Crystal & Symmetry & Theory & ε_1 at 633 nm & ε_2 at 633 nm \\
\hline
Sr2CaAu4Ga3 & P-4m2, #115 & r2SCAN meta-GGA & -9.7 & 13 \\
NbPt2Cu & P4/mmm, #123 & r2SCAN meta-GGA & -8.8 & 26 \\
BaLa2Te3 & P-3m1 & r²SCAN+rVV10 & 1.9 & 3.3 \\
Zr4Cu3 & I4/mmm, #139 & r2SCAN meta-GGA & 3.4 & 27 \\
BaLa3Se4 & P63/mmc, #194 & r²SCAN+rVV10 & 0.70 & 2.2 \\
Hf2Rh & I4/mmm & r2SCAN meta-GGA & 7.6 & 22 \\
YbMgGa4 & P-6m2, #187 & r2SCAN meta-GGA & 16 & 32 \\
Y2ScZrP4 & P2/m, #10 & r2SCAN meta-GGA & 9.7 & 8.9 \\
V5GaSi2 & I4/mcm, #140 & r2SCAN meta-GGA & 1.6 & 22 \\
Y2TaIr4Ge3 & P-4m2 & r2SCAN meta-GGA & 7.2 & 14 \\
Sc4AgZn3 & R-3m & r2SCAN meta-GGA & 0.69 & 14 \\
ScHf2Ir9 & P4/mmm, #123 & r2SCAN meta-GGA & -1.6 & 25 \\
La2YS3 & P-3m1, #164 & r2SCAN meta-GGA & -4.1 & 2.3 \\
TiNbTe4 & P2/m, #10 & r²SCAN+rVV10 & 5.1 & 5.8 \\
La3Co2B2N3 & I4/mmm & r2SCAN meta-GGA & 7.3 & 13 \\
Zr2TiNb & Fm-3m & r2SCAN meta-GGA & -2.0 & 13 \\